Computed values

* hexagonal boron nitride, O_N-Si_B complex, at the measured lattice, charge -1, spin 1/2, about C1 symmetry, nucleus: B with 3 N at 1.43 to 1.47 Å, 2.87 Å from the atom with the most spin: DFT-HSE06 (remark: this charge is never the stable one; in a test radical the isotropic part was over 25% off the all-electron value) principal ¹¹B hyperfine value (smallest in size) 6.43 MHz, principal ¹¹B hyperfine value (middle in size) 6.86 MHz, principal ¹¹B hyperfine value (largest in size) 8.96 MHz, core-polarization part of the isotropic ¹¹B hyperfine coupling -0.20 MHz